At the r2SCAN+rVV10 level, K₃SnTe₃ [P2₁/c] shows a modulus of rigidity of 9 GPa and a Young's modulus E of 23 GPa.